First-principles data

NbMo2Se2Te4 (P3m1, no. 156), neutral molybdenum-site vacancy (VMo) (site 2 of 2), supercell of 36 atoms
functional: HSE06 hybrid DFT
remark: doubtful: the cells may differ in a second way, such as a distortion that only some of them made, so their differences needn't come from the stated change
density of states N(E) averaged over approximately EF ± 0.4 eV: 0.344 states/eV per atom

Y2FePt3Si4 (C222), La substituting for Y, 1 in 6
functional: TASK
density of states N(E) averaged over approximately EF ± 0.4 eV: 0.353 states/eV per atom

ScCuGe (P-62m), In substituting for Ge (next to 6 Cu and 3 Sc), 16.7% In
functional: GGA-PBEsol
density of states N(E) averaged over approximately EF ± 0.4 eV: 0.337 states/eV per atom

L12 Ni3Fe (Pm-3m)
functional: GGA-PBEsol
density of states N(E) averaged over approximately EF ± 0.4 eV: 0.863 states/eV per atom
spin polarization near the Fermi level: -59.83 %
maximum local spin moment: 2.871 Bohr magnetons
expt.: ordered moment 3 μB (for Fe, ordered alloy, approximate value, neutron scattering)

W2Mo (Cmmm)
functional: r2SCAN meta-GGA
density of states N(E) averaged over approximately EF ± 0.4 eV: 0.459 states/eV per atom

ZrRhAs (P31m, no. 157), neutral arsenic-on-rhodium antisite (AsRh), supercell of 27 atoms
functional: GGA-PBEsol
remark: doubtful: the average over energy may be far from the value at the Fermi level itself, and can even change the other way
density of states N(E) averaged over approximately EF ± 0.4 eV: 0.539 states/eV per atom

MgAg6Bi (P-6m2, no. 187), neutral silver-site vacancy (VAg) (site 2 of 2), supercell of 24 atoms
functional: HSEsol
density of states N(E) averaged over approximately EF ± 0.4 eV: 0.292 states/eV per atom

YScSe2 (R3m), neutral Y vacancy, 28-atom cell
functional: HSE06 hybrid DFT
density of states N(E) averaged over approximately EF ± 0.4 eV: 0.308 states/eV per atom

Ta2MoVS8 (Pmm2, no. 25), neutral hydrogen interstitial defect (H_i), supercell of 24 atoms
functional: r2SCAN meta-GGA
density of states N(E) averaged over approximately EF ± 0.4 eV: 0.354 states/eV per atom
spin polarization near the Fermi level: -9.41 %
M_tot per cell: 2.891 Bohr magnetons
maximum local spin moment: 0.908 Bohr magnetons

TiFe2Co5 (I4/mmm), neutral Co-on-Fe antisite, 32-atom cell
functional: GGA-PBEsol
density of states N(E) averaged over approximately EF ± 0.4 eV: 0.989 states/eV per atom
spin polarization near the Fermi level: -58.22 %
M_tot per cell: 42.43 Bohr magnetons
maximum local spin moment: 2.677 Bohr magnetons

Ba2Ag4Bi3Sb (C222, no. 21)
functional: GGA-PBEsol
density of states N(E) averaged over approximately EF ± 0.4 eV: 0.360 states/eV per atom

Fe5Co2Ni (R3m, no. 160)
functional: r2SCAN meta-GGA
density of states N(E) averaged over approximately EF ± 0.4 eV: 0.681 states/eV per atom
spin polarization near the Fermi level: -58.38 %
maximum local spin moment: 3.010 Bohr magnetons

Zr5TaZn4 (P4/mmm), neutral Ta-on-Zn antisite (next to 6 Zn and 8 Zr), 40-atom cell
functional: r2SCAN+D3(BJ)-ATM
density of states N(E) averaged over approximately EF ± 0.4 eV: 0.806 states/eV per atom

Ca2Pd4ZnSb3 (P-4m2, no. 115)
functional: GGA-PBEsol
density of states N(E) averaged over approximately EF ± 0.4 eV: 0.434 states/eV per atom

BaCa6Mg2 (P4/mmm, no. 123), neutral xenon interstitial defect (Xe_i), supercell of 36 atoms
functional: optPBE-vdW
density of states N(E) averaged over approximately EF ± 0.4 eV: 1.219 states/eV per atom

Ge2BiInTe5 (P3m1), Pb substituting for In, 1 in 4
functional: HISS
density of states N(E) averaged over approximately EF ± 0.4 eV: 0.151 states/eV per atom